Computed values

Q: What does rev-vdW-DF2 give for the Cl-transfer step from adsorbed MoOCl to the Mo(111) surface, MoOCl* → MoO* + Cl* (remark: this method missed its lab check)?
A: The activation barrier from the adsorbed reactant is 0.33 eV.

Q: What does LAK on r2SCAN geometries give for an O atom (bonded to 2 Ga and 2 Zn; 2.77 Å from the defect) at an O vacancy holding one H (charge -1; as H on metal; the missing O was bonded to 2 Ga and 2 Zn; nearest metals Ga at 1.3 Å, Zn at 1.8 Å, Zn at 2.1 Å, Zn at 3.2 Å and Zn at 3.4 Å) in a-GaZnO (Ga:Zn = 1:1) (remark: such values missed their lab check; a learned potential made the glass; metals trap two of the electrons, and in HSE06 such forms are almost never as stable as charge +1)?
A: The quadrupole coupling C_Q of ¹⁷O is -3.04 MHz.